First-principles data

(001) Li2Cu2TiS4 surface [I-42m], thickness t = 16.8 Å | HISS (remark: doubtful: it includes the strain energy of another functional's geometry) | specific surface energy: 0.40 J/m2
(100) Cu5Al2Si surface [I4/mmm], thickness t = 5.6 Å | r2SCAN meta-GGA | specific surface energy: 1.37 J/m2
Zr3TaSi2 [Fmm2], Nb on the Ta site, 1 in every 6 substituted | r2SCAN meta-GGA | energy of substitution: -0.11 eV
Sc4InS2 [P21/m], I on the S site, 1 in every 8 substituted | r2SCAN+SOC (remark: doubtful: it includes the strain energy of another functional's geometry) | energy of substitution: 3.75 eV
LaRuPd2Al4 [R-3m], neutral Pd-on-Al antisite (13-fold site), 32-atom cell | HSEsol | electronic density of states near the Fermi level (within about 0.4 eV): 0.306 states/eV per atom
Hf2ZrTiO8 [Pm], N on the O site (site 7 of 8), 12.5% N doping | mBJ | net spin magnetisation per cell: 1 Bohr magnetons | highest spin magnetic moment among all atomic sites: 0.554 Bohr magnetons
Ag3AuAl4O8 [Imm2] | r2SCAN meta-GGA | directionally averaged hole effective mass (harmonic mean): 0.528 m₀ | mixing enthalpy with respect to P63/mmc AgAlO2 and P63/mmc AuAlO2: -8.677 meV per atom
2H-WSe2, Ir on the W site, 1 in every 8 substituted | DFT-LDA (remark: doubtful: it includes the strain energy of another functional's geometry) | energy of substitution: 3.00 eV
Sc4Ge2Sb [I-42d], As on the Sb site, 1 in every 4 substituted | r2SCAN meta-GGA | electronic density of states near the Fermi level (within about 0.4 eV): 0.731 states/eV per atom
CsKZnSn [Amm2] | HSE12 | calculated max. energy gap near EF: 0.929 eV | calculated gap between the highest occupied and lowest unoccupied levels: 0.929 eV
Sn3Ge2S2Se8 [Cm], free-standing 2D crystal, 2L | r2SCAN+rVV10 (remark: doubtful) | electron affinity: 5.65 eV
(001) ScPdGa surface [Pnma], thickness t = 15.0 Å | DFT-LDA | work function: 4.73 eV
Hf3TiSe8 [R-3m], free-standing 2D crystal, 2L | HSE06+D3 | calculated smallest valence-to-conduction band gap at the same k-point: 0.804 eV
WMo, (100)-oriented film, approximately 8 Å thick | HSE06 hybrid DFT | work function: 3.96 eV
Co2Se3 [R-3c], (0001) surface, 7.7 Å film | MS-PBEl (remark: doubtful: it includes the strain energy of another functional's geometry) | specific surface energy: 0.15 J/m2
Cd4La3GdPd8 [R-3m] | DFT (PBEsol) | formation energy from the elements: -0.64 eV per atom
(101) SrMnSb2 surface [P4/nmm], thickness t = 4.1 Å | HSEsol (remark: not the ground state; doubtful: it includes the strain energy of another functional's geometry) | specific surface energy: 0.61 J/m2
Sc6PtSe5 [C2/m] | DFT (PBEsol) | B0: 83 GPa
Pd5Ni2 [I4/mmm] | HLE17 | net spin moment: 0.37 μB/atom
B2 MnPd [Pm-3m], Bi on the Mn site, 1 in every 16 substituted | PET-OMat-S (machine-learned potential) | energy of substitution: 0.47 eV
TaPd2 [Immm] | r2SCAN+SOC | electronic density of states near the Fermi level (within about 0.4 eV): 0.556 states/eV per atom
ScPt9Sn2 [P4/mmm], In on the Sn site, 1 in every 4 substituted | HSE06 hybrid DFT (remark: doubtful: it includes the strain energy of another functional's geometry) | energy of substitution: -0.04 eV
(10-11) Pt4Ag surface [R-3m], thickness t = 7.2 Å | DFT (PBEsol) | electronic density of states near the Fermi level (within about 0.2 eV): 1.329 states/eV per atom
(100) Ba2ZnBi2 surface [Cmc21], thickness t = 9.7 Å | EV93 | ionization potential: 3.08 eV